[r2SCAN meta-GGA] BaGaO(BO3) in P3: maximum electromechanical coupling coefficient k_t² = 43.6 %, d33,max = 50.8 pC/N, maximum longitudinal piezoelectric stress coefficient = 1.55 C/m², highest e31,f of a substrate-clamped film = 1.06 C/m², largest g33 over all crystal orientations = 334.7 mV m/N, largest ratio of the squared effective piezoelectric coefficient e31,f to the absolute permittivity = 8.0 GPa